{"formula": "PbCdSn2TeSe3", "sg": "Fmmm", "xc": "r2SCAN meta-GGA", "volume [Å³/atom]": 28.0}
{"formula": "ZrTiSe2Te2", "sg": "P3m1", "xc": "r²SCAN+D3(BJ)", "lattice constant a [Å]": 3.774, "lattice constant c [Å]": 12.87, "density [g/cm³]": 5.775, "mean distance to the nearest neighbour [Å]": 2.689, "shortest distance from Ti to its first shell of neighbours [Å]": 2.556, "longest distance from Ti to its first shell of neighbours [Å]": 2.808}
{"formula": "Ti10B5CSi4", "sg": "Pm", "case": "+1% uniaxial strain along [100]", "xc": "r²SCAN+D3(BJ)", "volume [Å³/atom]": 13.1}
{"formula": "AuNiSn2", "sg": "P3m1", "case": "keeping the AuNiIn2 lattice", "xc": "DFT (PBEsol)", "mean distance to the nearest neighbour [Å]": 2.619, "mean distance from the Sn site to its first shell of neighbours [Å]": 3.027}